Relaxed structures from a DFT study of the reaction RuF5* → RuF4* + F* on Ru(0001) precovered with 7.9 NH per nm²

They can include metastable forms and reference structures, such as a clean host or a free molecule. Learned potentials proposed many of the starting structures, and made any amorphous part.

A slab (H8N8Ru64), relaxed in rev-vdW-DF2 with the first 32 atoms held:
80
Lattice="10.8425 0 0 -5.4212 9.3898 0 0 0 22.5" pbc="T T F"
Ru 0 1.565 6
Ru 2.711 1.565 6
Ru 5.421 1.565 6
Ru 8.132 1.565 6
Ru -1.355 3.912 6
Ru 1.355 3.912 6
Ru 4.066 3.912 6
Ru 6.777 3.912 6
Ru -2.711 6.26 6
Ru 0 6.26 6
Ru 2.711 6.26 6
Ru 5.421 6.26 6
Ru -4.066 8.607 6
Ru -1.355 8.607 6
Ru 1.355 8.607 6
Ru 4.066 8.607 6
Ru 1.355 0.783 8.138
Ru 4.066 0.783 8.138
Ru 6.777 0.783 8.138
Ru 9.487 0.783 8.138
Ru 0 3.13 8.138
Ru 2.711 3.13 8.138
Ru 5.421 3.13 8.138
Ru 8.132 3.13 8.138
Ru -1.355 5.477 8.138
Ru 1.355 5.477 8.138
Ru 4.066 5.477 8.138
Ru 6.777 5.477 8.138
Ru -2.711 7.825 8.138
Ru 0 7.825 8.138
Ru 2.711 7.825 8.138
Ru 5.421 7.825 8.138
Ru 2.73 1.573 10.25
Ru 8.117 1.569 10.243
Ru 6.776 3.894 10.243
Ru 2.713 6.26 10.246
Ru 0.003 1.551 10.275
Ru 5.417 1.562 10.281
Ru -1.373 3.906 10.267
Ru 1.373 3.901 10.261
Ru 4.07 3.895 10.262
Ru -2.724 6.268 10.278
Ru 0.001 6.273 10.263
Ru 5.42 6.26 10.261
Ru -4.068 8.606 10.262
Ru -1.339 8.621 10.251
Ru 1.34 8.626 10.265
Ru 4.068 8.602 10.261
Ru -0.002 3.202 12.312
Ru -1.297 5.439 12.311
Ru 1.315 5.452 12.313
Ru 1.282 0.785 12.449
Ru 9.539 0.762 12.438
Ru 2.7 3.211 12.384
Ru 3.978 5.499 12.368
Ru 6.791 5.531 12.438
Ru 2.686 7.736 12.373
Ru 0.071 7.765 12.39
Ru 4.052 0.772 12.528
Ru 6.809 0.757 12.464
Ru 5.411 3.167 12.459
Ru 8.192 3.154 12.463
Ru -2.74 7.755 12.451
Ru 5.417 7.817 12.678
N 2.607 1.672 13.643
N -1.307 8.458 13.643
N 8.218 1.546 13.668
N 5.443 1.575 13.678
N 6.807 3.987 13.657
N -0.013 0.113 13.808
N 3.889 6.941 13.771
N -3.971 6.97 13.81
H 8.221 1.546 14.695
H 5.465 1.587 14.706
H 2.587 1.683 14.67
H 6.812 3.981 14.684
H -1.299 8.434 14.669
H -0.046 0.192 14.832
H -3.919 6.904 14.834
H 3.838 6.904 14.794
